Simulation summary

When monoclinic MnC2N2S2 (space group C2/m, monoclinic) (magnetic ordering: UUD) is calculated with DFT (LDA), the magnetic moment per atom is 0.24 μ_B/atom. We ran DFT (r2SCAN) on hexagonal CsScTe2 (space group P63/mmc, hexagonal) and found that its electron effective mass m* is 0.61 m0. We ran DFT (r2SCAN) on Sn3Cd3SSe5 (space group P3m1) (on the lattice of Pb3Cd3SSe5) and found that its hole eff. mass (directional harmonic avg.) is 0.979 m0. When hexagonal Ti6Cd2P (space group P-62m, hexagonal) is calculated with MGGAC, the near-Fermi-level density of states (DOS, window half-width ≈ 0.2 eV) is 1.091 states/eV per atom. When monoclinic Mg2SnCdSe4 (space group C2/m, monoclinic) ((010) plane strained biaxially by +0.75%) is calculated with PET-MAD-S 1.6 (machine-learned potential), the strain energy is 0.905 meV per atom and the average in-plane normal stress (+ tensile, − compressive) is 0.848 GPa. We ran r2SCAN+SOC on orthorhombic Cs2Ca2H2Cl3F (space group Cmcm, orthorhombic) and found that its cell volume per atom is 25.6 Å³ per atom. When triclinic C36H30O6 (space group P-1, triclinic) is calculated with DFT (LDA), the theoretical smallest valence-to-conduction band gap at the same k-point is 1.274 eV. We ran AM05 on hexagonal VCoGe (space group P63mc, hexagonal) (remark: doubtful: it includes the strain energy of another functional's geometry) and found that its relative energy E_rel (reference: P4/nmm structure) is -292.1 meV per atom. We ran optPBE-vdW on Nb7Ir (space group R-3m) and found that its near-Fermi-level density of states (DOS, window half-width ≈ 0.4 eV) is 0.848 states/eV per atom. When orthorhombic uranium boron carbide (UBC) (space group Cmcm, orthorhombic) is calculated with TM, the cell volume per atom is 11.5 Å³ per atom. When rhombohedral Ta4Mo3 (space group R3m, rhombohedral) is calculated with DFT (r2SCAN), the E_f is -0.11 eV/atom. When triclinic BaSrCaPbSe4 (space group P-1, triclinic) (chemically ordered, P-1) is calculated with DFT (PBEsol) (remark: doubtful: it relaxed to a cell whose proportions differ from the given one's by over 8%), the E_f is -1.66 eV/atom. When monoclinic Mg3LuSc2N3O3 (space group C2/m, monoclinic) is calculated with DFT (r2SCAN), the transverse sound velocity v_t of the polycrystalline aggregate is 5.125 km s⁻¹ and the Debye temperature derived from elastic moduli is 756.6 K. When MgScAg2 (space group P4/mmm) is calculated with PET-OMat-S (machine-learned potential), the bulk modulus B is 66 GPa. When monoclinic AgPtIn3 (space group P2/m, monoclinic) is calculated with DFT (r2SCAN), the near-Fermi-level density of states (DOS, window half-width ≈ 0.2 eV) is 0.245 states/eV per atom. We ran DFT (r2SCAN) on tetragonal MnNi3Pt (space group I4mm, tetragonal) (keeping the MnNi3Co lattice) and found that its magnetic moment per atom is 1.23 μ_B/atom.